Calculated properties

Q: What does r²SCAN give for hexagonal Sc6CoSn2 (space group P-62m, No. 189)?
A: The mean imaginary part of the interband dielectric function from 800 to 2500 nm is 25.

Q: What does r²SCAN give for monoclinic Ca2PtAu2 (space group C2/m, No. 12)?
A: The calculated fundamental gap including spin–orbit effects is 0.00 eV.

Q: What does r²SCAN give for tetragonal Ca5Ga2As (space group I4/mcm, No. 140)?
A: The number of electrons in occupied 4p states per As atom is 4.9 and the centre of gravity of the occupied As 4p states with respect to the Fermi energy is -2.51 eV.

Task: estimate the r²SCAN result for cubic ScHfRuRh (space group F-43m, No. 216).
Answer: average Sc Bader charge 1.57 e, average Hf Bader charge 1.57 e, average Ru Bader charge -1.54 e and average Rh Bader charge -1.60 e

Q: What does r2SCAN shifted to the HSE06 gap give for δ-Er2S3?
A: The refractive index for 589 nm light polarised parallel to the c-axis is 2.56, the refractive index along the b axis at 589 nm is 2.58 and the RI (589 nm, ⊥ bc plane) is 2.60.

Q: What does r2SCAN+U give for monoclinic Pb2CuPuO8 (space group C2/m, No. 12)?
A: The number of electrons in occupied 6d states per Pu atom is 1.6, the band center ε_6d − E_VBM of occupied Pu states is -3.96 eV, the number of electrons in occupied 5f states per Pu atom is 4.8, the band center ε_5f − E_VBM of occupied Pu states is -1.85 eV, the number of electrons in occupied 2p states per O atom is 4.7 and the band center ε_2p − E_VBM of occupied O states is -2.79 eV.

Q: What does r²SCAN give for orthorhombic Fe5Al (space group Cmmm, No. 65)?
A: The d ln μ/d ln V of the magnetic moment μ is 0.79 and the B is 145 GPa.

Q: What does r²SCAN give for orthorhombic CaPtZn2Ge (space group Imm2, No. 44)?
A: The minimum Zn–Ge interatomic distance is 2.47 Å, the minimum Pt–Ge interatomic distance is 2.50 Å, the closest Zn–Zn contact distance is 2.51 Å and the minimum Ca–Ge interatomic distance is 3.18 Å.